Simulation summary

α-PbF2 in Pnma, (001) surface, 7.6 Å film by DFT-LDA -> calculated band gap 4.3 eV; vs lab value: bulk PbF2 (cubic, Fm-3m): band gap 5.0 eV